First-principles data

Compound	System	Functional	Remark	¹⁷O quadrupolar coupling constant C_Q [MHz]
a-InGaZnO4	O atom (bonded to 2 In and 1 Ga at 1.84 to 2.12 Å), defect-free, quenched sample 6	r2SCAN with semicore states	such values missed their lab check; a learned potential made the glass	4.24